Computed values

We ran rev-vdW-DF2//r²SCAN+rVV10 on HfCl₄ on the (111) face of fluorinated bixbyite Y₂O₃ with 3.1 bridging F/nm² (intact molecule, surface coverage 0.52 nm^-2) (remark: not checked against measurements; partly dissociated, with a bond stretched by over 18%) and found that its adsorption energy, negative when adsorption is favourable is -2.62 eV.
We ran r2SCAN on a pair made of the hydrogen interstitial and phosphorus on the silicon site in β-silicon nitride (charge -2, C1 symmetry, local vibrational mode: the 2nd highest of 2, a bend or wag of H across its bond to N) and found that its isotopic shift in harmonic frequency on replacing ¹⁴N with ¹⁵N at a site 1.02 Å from the defect's H is -11.5 cm^-1.
We ran transition-state theory on HSE06-D3(BJ)//r²SCAN+rVV10 on the ligand transfer F* + SiCl4 → Cl* + SiFCl3, which hands Cl to a top Zn atom (originally bonded to 5 F) on ZnF₂(110) (1.65 nm² surface cell) (remark: r2SCAN+rVV10 missed its lab check on barriers) and found that its log10(rate/s⁻¹) per free site, from the gas at 1 Torr and 150 °C is 1.4, its log10(rate/s⁻¹) per free site, from the gas at 1 Torr and 250 °C is 1.4, its log10(rate/s⁻¹) per free site, from the gas at 1 Torr and 350 °C is 1.3, its log10 k (k in s⁻¹) at 150 °C, starting from the adsorbed state is 4.5, its log10 k (k in s⁻¹) at 250 °C, starting from the adsorbed state is 6.0 and its log10 k (k in s⁻¹) at 350 °C, starting from the adsorbed state is 7.0.
We ran HSE06 ΔSCF on r²SCAN+rVV10 geometries on an O atom (in Cl3H2HfO3Ti; bonded to Ti and Hf) of the adsorbed product of the step Hf-O-H* + TiCl4 → Hf-O-TiCl3* + HCl (earlier: HfCl4 binds at O-H and loses Cl as HCl, then H2O replaces the grafted group's Cl with OH, releasing HCl (three times)) on SiO₂(101) (α-cristobalite, single SiOH: 4.9 nm⁻²) (adsorbed at a surface density of 0.61 × 10¹⁴ per cm²) (remark: its lab check passed, but had no case like this; the product may have lower forms) and found that its O 1s BE (vs. E_vac of the adsorbate-free surface, one-point calibration to experiment) is 536.58 eV and its O 1s binding energy shift relative to the substrate peak is -1.37 eV.
We ran r²SCAN + a Boltzmann size-effect model on θ-copper dialuminide (single-crystalline, (101) top surface, in-plane current with I ⟂ [111̄], specularity parameter p = 0 at all surfaces) (remark: not checked against measurements; its bulk resistivity comes from a calculation that missed its lab check) and found that its 295 K resistivity of a square nanowire, 5 nm × 5 nm cross-section is 20.2 micro-ohm cm, its 295 K resistivity of a square nanowire, 10 nm × 10 nm cross-section is 13.0 micro-ohm cm and its 295 K resistivity of a square nanowire, 20 nm × 20 nm cross-section is 9.26 micro-ohm cm.
We ran RPBE + a wind-force scattering model on the jump of one solute Ge atom into a neighboring Ru vacancy in Ru (P63/mmc) (2.7 Å jump with fractional vector 1, 1, 0) (remark: the same calculation in r2SCAN missed its lab check; its sign is often wrong in transition metals) and found that its electron-wind coefficient K = Z*_wind ρ for current along the jump (negative for a push along the electron flow) is 87 micro-ohm cm.
When the dissociative (e,2e) reaction of gas-phase CCl₂BrI leading to neutral CCl₂I and the Br⁺ ion is calculated with PBE0-D3(BJ)//ωB97X-D3(BJ), the reaction threshold energy from thermochemistry at 0 K is 13.87 eV.
We ran LC-ωPBE-D3(BJ)/SMD//B3LYP-D4 with no outer waters on the aqueous equilibrium [TaF4(OH)2]⁻ + HF ⇌ [TaF5(OH)]⁻ + H2O (remark: not checked against measurements, and ωB97M-V/SMD's mean absolute error on binding constants is 8.1 log units) and found that its logarithm of the equilibrium constant (log_10 K) at 25 °C is 8.3.
We ran LC-ωPBE on a threefold-coordinated C atom on a top-layer Si site (three C neighbors, one dangling bond) near the polar 4H-SiC/SiO₂ interface in model 4 (0.9 Å into the 4H-SiC from interface 1, the Si face, (0001), of 4H-SiC against SiO2, total charge 0, reaction: C• + H2 → C-H + H) (remark: one path at one site in one model; the same calculation in HSE06 missed its lab check) and found that its energy change from the isolated neutral dangling bond and gaseous H₂ to the initial state is 0.19 eV, its ETS relative to neutral DB + H₂(g) is 0.79 eV, its EFS relative to neutral DB + H₂(g) is 0.46 eV and its reaction energy at infinite separation of reactants and products is 0.34 eV.
We ran r²SCAN+rVV10 on a free-standing (011) film of 12 cation layers cut from monoclinic (P21/c) Hf0.5Zr0.5O2 (Hf and Zr in alternate planes, bare) (remark: not checked against measurements) and found that its mean effective coordination number CN_eff for cation plane 1 from the top surface and its counterpart from the bottom surface is 5.25, its mean effective coordination number CN_eff for cation plane 2 from the top surface and its counterpart from the bottom surface is 6.4, its mean effective coordination number CN_eff for cation plane 3 from the top surface and its counterpart from the bottom surface is 6.8, its mean effective coordination number CN_eff for cation plane 4 from the top surface and its counterpart from the bottom surface is 6.75, its mean effective coordination number CN_eff for cation plane 5 from the top surface and its counterpart from the bottom surface is 6.8 and its mean effective coordination number CN_eff for cation plane 6 from the top surface and its counterpart from the bottom surface is 6.7.
We ran harmonic transition-state theory on rev-vdW-DF2 on the surface dissociation step CH₃C* + * → CH₂C* + H* on Al/Co-terminated CoAl(110) (remark: this method missed its lab check on barriers) and found that its log10 of the rate constant of the forward reaction in s⁻¹ at 200 °C is 6.3, its log10 of the rate constant of the forward reaction in s⁻¹ at 300 °C is 7.3, its log10 of the rate constant of the forward reaction in s⁻¹ at 400 °C is 8.0 and its 300 °C reverse rate constant per site at unit coverages, log10(k/s⁻¹) is 5.1.
We ran BEEF-vdW on rescaled rev-vdW-DF2 geometries on the Si-terminated IrSi(011) slab with Cl substituted at one Si site 1.5 Å below the surface (indexed with b < a < c) (remark: the same calculation in rev-vdW-DF2 missed its lab check on pure metals; metastable, as the impurity lies over 1 eV lower away from the site; reference state: a whole plane shifted sideways, so it may depend on the slab's size) and found that its ΔE_seg (this site minus the equivalent site at 4.5 Å depth) is -0.15 eV.
We ran r²SCAN-D4//ωB97X-D3(BJ) on the InHBr + Br channel of gas-phase InHBr₂ dissociation (remark: not checked against measurements) and found that its 0 K bond dissociation energy is 3.37 eV.
When P in place of one Al atom 1.1 Å below the Al-terminated Al3Ta(110) surface is calculated with RPBE on rescaled rev-vdW-DF2 geometries (remark: the same calculation in rev-vdW-DF2 missed its lab check on pure metals), the reaction energy of P-for-Al substitution by PH₃ gas, with 3/2 H₂(g) and solid Al as by-products is 0.59 eV and the ΔE_seg (this site minus the equivalent site at 4.0 Å depth) is -0.08 eV.
We ran optB88-vdW//rev-vdW-DF2 on the reaction 10/3 NbSi2(s) + NbCp(CO)4(g) → 2 SiO2(s) + 13/3 NbC(s) + 14/3 SiC(s) + 5/2 H2(g) (remark: this method missed its lab check, putting depositions too far uphill) and found that its ΔEel for the reaction is -15.47 eV, its reaction free energy at 200 °C with each gas at 1 bar is -15.78 eV, its reaction free energy at 300 °C with each gas at 1 bar is -15.72 eV and its reaction free energy at 400 °C with each gas at 1 bar is -15.66 eV.
When ZB AlN containing 12.5% boron and 12.5% yttrium (cation basis) (fully relaxed Al₃₆B₆Y₆N₄₈ supercell, one special quasi-random structure) is calculated with PBEsol (remark: not checked against measurements), the unit-cell dimension a is 4.412 Å.
When the dissociation step [In(SO₄)(H₂O)₅]⁺ = [In(SO₄)(OH)(H₂O)₄] + H⁺ (aqueous) (ligand, in any protonation state: sulfate) is calculated with ωB97M-V/C-PCM//B3LYP-D4 with no outer waters and a literature proton hydration energy (remark: the same calculation in ωB97M-V/SMD missed its lab check), the pK_a at 25 °C is -4.8.
When the electron-impact fragmentation of BF₂(OH₂) gas into the cation BF(OH₂)⁺ and the atomic anion F⁻ is calculated with PBE0-D3(BJ)//ωB97X-D3(BJ) (remark: not checked against measurements), the reaction threshold energy from thermochemistry at 0 K is 9.71 eV.
We ran r²SCAN+rVV10 on SiHMe3 adsorbed on bare TiN(111), ending in Ti (intact molecule, surface coverage 1.08 nm^-2) (remark: the slab's magnetism is unchecked; the slab's magnetism is probably much exaggerated; at best metastable, as a reacted form is lower in r2SCAN+rVV10) and found that its surface preparation energy (distortion to the adsorption geometry) is 0.01 eV, its adsorbate deformation energy is 0.25 eV, its ΔE_int of the deformed adsorbate and slab is -1.28 eV and its nonlocal vdW term of the adsorption energy is -0.43 eV.
When HfI4 adsorbed on a full inhibitor layer of ethanol (bound by EtOH → C2H5O* + ½ H2; 4.7 per nm²), less one molecule per cell, on bare Cu(111) (1.48 nm² cell) is calculated with transition-state theory on rev-vdW-DF2//r²SCAN+rVV10 (remark: not checked against measurements; the inhibitors move aside, over an unknown barrier; with estimated vibrations), the Arrhenius activation energy for molecular desorption (250 °C) is 3.05 eV, the decadic logarithm of the molecular desorption rate constant in s⁻¹ at 150 °C is -18.2, the decadic logarithm of the molecular desorption rate constant in s⁻¹ at 250 °C is -11.2 and the decadic logarithm of the molecular desorption rate constant in s⁻¹ at 350 °C is -6.5.
When a pair made of a silicon monovacancy and carbon on the silicon site in zinc blende SiGe (ordered compound, not a random alloy, M_tot(q = -1) = 1 μB, M_tot(q = -2) = 0 μB) is calculated with HISS (remark: the spin is unsure; the same atoms are lower as another defect; a lower electronic state was found; such values missed their lab check), the vertical photoionization energy for electron emission from charge state -2 is 0.50 eV, the vertical luminescence energy for valence-band hole capture, initial defect charge -2 is 0.85 eV and the optical ionization energy (vertical) for hole detrapping from charge -1 is 1.33 eV.
We ran r2SCAN on an O atom (bonded to 2 Ga and 2 Zn at 1.87 to 2.06 Å) in InGaZnO₄ in the amorphous phase (quenched sample no. 8, free of defects) (remark: such values missed their lab check; a learned potential made the glass; the sign means little, as η is near 1) and found that its NQCC C_Q for ¹⁷O is -2.60 MHz and its quadrupolar asymmetry parameter ηQ is 0.98.
We ran PBEsol + Boltzmann transport with a constant mean free path on tetragonal LaOsGe₃ (I4mm) (r²SCAN geometry) (remark: not checked against measurements) and found that its transverse Lorentz-force magnetoresistance Δρ/ρ (mean over three axes, B × MFP = 100 T nm) is 0.57 %, its transverse Lorentz-force magnetoresistance Δρ/ρ (mean over three axes, B × MFP = 1000 T nm) is 26 %, its longitudinal orbital magnetoresistance Δρ/ρ at Bℓ = 100 T nm, averaged over three axes is 0.19 % and its longitudinal orbital magnetoresistance Δρ/ρ at Bℓ = 1000 T nm, averaged over three axes is 7.8 %.
When a shorted FeCAP made of (001)-oriented Pca21 Hf₀.₅Zr₀.₅O₂ and W(110) electrodes (t = 8 cation layers, ordered alloy, bcc W strained to film, monodomain, abrupt interfaces, P = 0 for cubic fluorite, +1/2 H per outermost cation at top interface, P down (away from top)) is calculated with PBEsol with a finer k-mesh on r²SCAN+rVV10 geometries (remark: the same calculation in HSE06 missed its lab check), the Φn (P pointing away from the interface) is 1.59 eV, the φBn at the interface where P points from the film into the electrode is 1.64 eV, the hole barrier height for polarization directed away from the interface is 2.46 eV and the EF − EV at the interface that the polarisation points towards is 2.41 eV.
When a Cl atom (bonded to Al of the surface) of reacted Cl2 (split into Cl (on O) and Cl (on Al)) on bare α-Al2O3(0001) (coverage 0.73 per nm²) is calculated with r²SCAN ΔSCF on r²SCAN+rVV10 geometries (remark: its lab check passed, but had no case like this; other products may be lower), the Cl 2p3/2 BE (vs. E_vac of the adsorbate-free surface, one-point calibration to experiment) is 202.78 eV.
When the gas-phase dissociation RhH(chd) → RhH + chd (chd: 1,3-cyclohexadiene) is calculated with ωB97M-V//ωB97X-D3(BJ) (remark: not checked against measurements), the 0 K bond dissociation energy is 1.96 eV.
We ran HSE06 on Mn on Ge's site in diamond-cubic Ge (Fd-3m) (net spin 4 μB at charge -1 and 5 μB at charge -2) (remark: such energies were too low in their lab check) and found that its vertical PL energy, conduction band electron captured by the defect at q = -1 is 0.35 eV, its vertical photoionization energy for electron emission from charge state -2 is 0.46 eV, its vertical luminescence energy for valence-band hole capture, initial defect charge -2 is 0.33 eV and its optical ionization energy (vertical) for hole detrapping from charge -1 is 0.44 eV.
We ran LAK + Boltzmann transport on O-covered fcc Ir(111), 7.8 O atoms nm⁻², random deposition followed by annealing (averaged over 2 configurations, surface cell area 102 Å²) (remark: the same calculation in r2SCAN missed its lab check) and found that its 1 − p, with p the Fuchs specularity parameter (0 for specular reflection) is 0.936 and its resistivity size-effect coefficient per surface, Δρ × t, thick-film limit is 5.54 μΩ cm nm.
We ran HSE06 on r²SCAN geometries on an H atom (neighbours Zn at 1.71 Å (which has 3 O), In at 1.84 Å (5 O); nearest O at 2.43 and 2.69 Å) at interstitial H (charge -1; as H on metal; nearest metals Zn at 1.7 Å, In at 1.8 Å, In at 2.7 Å, Zn at 3.3 Å and In at 3.4 Å) in amorphous In-Ga-Zn oxide (In:Ga:Zn = 1:3:6) (remark: such values missed their lab check, which had only other elements; a learned potential made the glass; usually not the lowest form at this charge) and found that its ²H quadrupolar coupling constant (C_Q) is 0.076 MHz and its quadrupolar asymmetry parameter ηQ is 0.18.
When single Ir atom on suspended single-layer 1T-ZrS₂ with one V_S in the top face is calculated with RPBE on r²SCAN+rVV10 geometries (remark: the same calculation in r2SCAN+rVV10 missed its lab check), the E_ads at the most favorable site, referenced to the isolated atom, positive for binding is 5.66 eV, the saddle-point energy for passing through, measured from the free-atom limit is -3.52 eV, the energy at the global minimum site vs. adatom on the pristine sheet is -1.09 eV and the energy of the penetration transition state referenced to the adatom on the pristine sheet is 1.05 eV.
When the aqueous cleavage of the Ge-O bond of GeF3-OSiH3 (a cluster model of SiGe's oxide) by HCl (3 further explicit waters, etchant at 1 mol/L, its parts already together, an alternative to the lowest path found, associative path) is calculated with ωB97M-V/C-PCM//B3LYP-D4 (remark: this method missed its lab check; rough, as a constrained structure stands in for a saddle), the ΔG‡(25 °C, largest rise from reactants or any earlier minimum) is 45.6 kJ/mol.
When scandium-doped AlN, hexagonal BN-like polymorph with planarity enforced, 33.3% cation-site doping (epitaxial constraint: wurtzite-phase (0001), biaxial strain 0%, single quasirandom configuration, Al₃₂Sc₁₆N₄₈) is calculated with PBEsol (remark: not checked against measurements), the film energy relative to the wurtzite-type film is 185.4 meV per formula unit.